HgIn4Sb4Se (space group R3m) was studied in r²SCAN, where its volume per atom equals 34.3 Å3/atom.
Within HSE06, Ba2PbTe3 (space group P-3m1) (-1% biaxial strain in the (0001) plane) is found to have a volume per atom of 40.1 Å3/atom.
Within r²SCAN, In2Ga3Al2P7 (space group R3m) (+1.5% uniaxial strain along [1-100]) is found to have a volume per atom of 22.0 Å3/atom.
Within LDA, BePbN2 (space group I-42d) is found to have a volume per atom of 11.5 Å3/atom.
RhNi (space group I41/amd) was studied in r²SCAN, where its volume per atom equals 12.2 Å3/atom.
ZrNiAs (space group Cmcm) (-0.8% biaxial strain in the (001) plane) was studied in r²SCAN+D3(BJ), where its volume per atom equals 16.5 Å3/atom.
Hf5Ga2B3 (space group R-3m) was studied in GGA-PBEsol, where its volume per atom equals 16.4 Å3/atom.
Within PET-OMat-S (machine-learned potential), Na2LiMoO3F3 (space group R3) is found to have a volume per atom of 12.9 Å3/atom.